At the LAK on r2SCAN geometries level, a Ga atom (neighbours O at 1.85, 1.91 and 1.94 Å; H at 1.58 Å; nearest metal Ga at 2.69 Å; 1.58 Å from the defect) at interstitial H (charge -1; as H on metal; nearest metals Ga at 1.6 Å, Ga at 2.1 Å, Ga at 2.8 Å, Ga at 2.8 Å and Ga at 3.5 Å) in amorphous Ga2O3 (remark: such values missed their lab check; a learned potential made the glass; usually not the lowest form at this charge) shows a quadrupole interaction constant C_Q of the ⁷¹Ga nucleus of -21.6 MHz and a η (EFG) of 0.30.